wurtzite AlN [P63mc], Ca on Al's site next to a vacancy of N | HSE06 | E<sub>b</sub> (Fermi level at the valence band maximum, isolated defects minus complex): 1.70 eV | E<sub>b</sub> (Fermi level in the middle of the gap, isolated defects minus complex): 1.65 eV | E<sub>b</sub> (Fermi level at the conduction band minimum, isolated defects minus complex): 0.61 eV | E<sub>b</sub> (neutral defects, isolated defects minus complex): 4.86 eV
baddeleyite-type hafnium oxide, Sn<sub>Hf</sub>–Ca<sub>Hf</sub> center | r2SCAN (remark: the host may rearrange around Ca_Hf–Sn_Hf(0); the host may rearrange around Ca_Hf(0)) | E<sub>b</sub> (Ca<sub>Hf</sub><sup>0</sup> + Sn<sub>Hf</sub><sup>0</sup> -> (Ca<sub>Hf</sub>–Sn<sub>Hf</sub>)<sup>0</sup>, isolated defects minus complex): 0.29 eV